{"formula": "amorphous form of InGaZnO4", "case": "O atom (bonded to 3 In and 1 Zn; 3.36 Å from the defect) at an O vacancy (charge +2; the missing O was bonded to 1 In and 2 Ga; nearest metals In at 2.1 Å, Ga at 2.6 Å, Ga at 2.7 Å, Ga at 2.8 Å and Zn at 3.0 Å)", "xc": "DFT-r2SCAN", "remark": "not checked against measurements; a learned potential made the glass; includes a lasting rearrangement of the glass; without the cell's charged background, about 0.2 eV higher per unit of positive charge; with the core hole its sign may differ", "initial-state chemical shift of the O 1s binding energy from its mean in the defect-free film [eV]": 0.15, "initial-state O 1s core-level binding energy shift relative to the same atom in the defect-free structure [eV]": -0.11}